Calculated properties

Formula; Symmetry; System; Method; Remark; Formation energy [eV]
La₂AgIr₃Ge₄; C222; Ge_Ir⁰ (4-fold site), 30-site supercell, all Δμ = 0 relative to the elemental phases; vdW-DF-C09; doubtful: it includes the strain energy of another functional's geometry; -0.15
Au₂Sn₃; P6₃/mmc; V_Au⁰, Sn-rich environment, 40 atoms per supercell; HSE06 hybrid DFT; doubtful: it includes the strain energy of another functional's geometry; 0.49
BaMg₂Bi₂; I4/mmm; V_Bi⁰, 45-site supercell, all Δμ = 0 relative to the elemental phases; r2SCAN meta-GGA; -; 2.69
Ba2MgGa3Al4; P-4m2; neutral Ga vacancy (5-fold site), 30-atom cell, from the pure elements; r2SCAN+SOC; doubtful: it includes the strain energy of another functional's geometry; 2.12
Pd₂CuIn; P4/mmm; V_Cu⁰, 32-site supercell, all Δμ = 0 relative to the elemental phases; AM05; doubtful: it includes the strain energy of another functional's geometry; 1.14
Sr2AuZn4Sn3; P-4m2; neutral Sn vacancy (4-fold site), 30-atom cell, from the pure elements; OFR2; doubtful: it includes the strain energy of another functional's geometry; 1.48
AuGa₂Se₄; P-42m; V_Se⁰, 28-site supercell, all Δμ = 0 relative to the elemental phases; r2SCAN+SOC; doubtful: it includes the strain energy of another functional's geometry; 1.27
Ti₃Mo₂Al; P4/mmm; Ti_Mo⁰, 24-site supercell, all Δμ = 0 relative to the elemental phases; r2SCAN+rVV10; -; 0.14
IrGe₂; C2/m; V_Ge⁰ (site 2 of 3), Ge-rich environment, 36 atoms per supercell; PET-OMAD-S (machine-learned potential); -; 1.73
PtPd₃Au₂; P4/mmm; Pt_Au⁰, 24-site supercell, all Δμ = 0 relative to the elemental phases; DFT-LDA; doubtful: it includes the strain energy of another functional's geometry; 0.33
Sn₂Si₄C₅Ge; P2; Ge_Sn⁰, 24-site supercell, all Δμ = 0 relative to the elemental phases; r2SCAN meta-GGA; -; -0.82
ZrTaMo₁₄; Cmmm; V_Mo⁰ (site 1 of 6), 32-site supercell, all Δμ = 0 relative to the elemental phases; PET-OMAD-S (machine-learned potential); -; 3.48
ScTaCr₄; F-43m; V_Cr⁰, 24-site supercell, all Δμ = 0 relative to the elemental phases; TPSS; doubtful: it includes the strain energy of another functional's geometry; 3.69
Y₅BSe₄; I4/m; Se_B⁰, 40-site supercell, all Δμ = 0 relative to the elemental phases; DFT (PBEsol); doubtful; -2.92
Sn₂GeSi₉; P3m1; V_Sn⁰ (next to 3 Ge and 1 Si), 48-site supercell, all Δμ = 0 relative to the elemental phases; r2SCAN meta-GGA; -; 1.72
LiFeO3; R-3; neutral H interstitial, 40-atom cell, from the pure elements; DFT (PBEsol); doubtful; -1.23
In₃Ga₃P₂As₄; P1; V_As⁰ (site 4 of 4), 24-site supercell, all Δμ = 0 relative to the elemental phases; r2SCAN+D4+SOC; doubtful: it includes the strain energy of another functional's geometry; 2.81
Pd7SnSb2; I4/mmm; neutral Pd vacancy (8-fold site), 30-atom cell, from the pure elements; PET-MAD-S 1.6 (machine-learned potential); -; 0.95
ordered Cd₀.₂₅Zn₀.₇₅Te; P-4m2; Cd_Te⁰ (next to 4 Zn), 32-site supercell, all Δμ = 0 relative to the elemental phases; SOGGA; doubtful: it includes the strain energy of another functional's geometry; 3.26
ordered In₀.₆₂₅Ga₀.₃₇₅As; Pm; V_As⁰ (site 5 of 8), 32-site supercell, all Δμ = 0 relative to the elemental phases; TM; doubtful: it includes the strain energy of another functional's geometry; 2.50
Zr₄NiCu; P4/mcc; V_Cu⁰, 24-site supercell, all Δμ = 0 relative to the elemental phases; r2SCAN meta-GGA; -; 1.21
Y₂RuPt₃Ga₄; P-4m2; Yᵢ⁰, 30-site supercell, all Δμ = 0 relative to the elemental phases; DFT (PBEsol); -; 2.51
ScRhNi₂B; P4/mmm; V_Rh⁰, 30-site supercell, all Δμ = 0 relative to the elemental phases; DFT (PBEsol); -; -0.12
ordered ZnS₀.₇₅Te₀.₂₅; Cm; Oᵢ⁰, 32-site supercell, all Δμ = 0 relative to the elemental phases; r2SCAN meta-GGA; -; -0.27
In₂Al₄P₅Sb; P3m1; Inᵢ⁰, 36-site supercell, all Δμ = 0 relative to the elemental phases; r2SCAN meta-GGA; -; 3.81
BaPtIn₃; P4/nmm; Inᵢ⁰, 30-site supercell, all Δμ = 0 relative to the elemental phases; HSE06 hybrid DFT; doubtful: it includes the strain energy of another functional's geometry; 1.14
FePt12In3; P4/mmm; neutral In-on-Pt antisite (site 5 of 5), 32-atom cell, from the pure elements; DFT (PBEsol); -; -0.49
Ag₁₄GaGe; Amm2; Nᵢ⁰, 32-site supercell, all Δμ = 0 relative to the elemental phases; HSE06 hybrid DFT; doubtful: it includes the strain energy of another functional's geometry; 2.39
FePtPdNi; Amm2; V_Ni⁰ (site 1 of 2), 32-site supercell, all Δμ = 0 relative to the elemental phases; SevenNet-l3i5 (machine-learned potential); -; 1.36
Sc₂Au₃In; P-3m1; V_Sc⁰ (next to 8 Au and 6 In), 36-site supercell, all Δμ = 0 relative to the elemental phases; PET-OMAD-S (machine-learned potential); -; 2.72
NaNiO₆I; P312; V_O⁰, 27-site supercell, all Δμ = 0 relative to the elemental phases; r2SCAN+rVV10; doubtful: it includes the strain energy of another functional's geometry; 2.12
ordered Mg₂Sn₁.₅Ge₁.₅O₈; P3m1; V_O⁰ (next to 2 Ge and 1 Mg), 26-site supercell, all Δμ = 0 relative to the elemental phases; r2SCAN+D3(BJ)-ATM; -; 4.55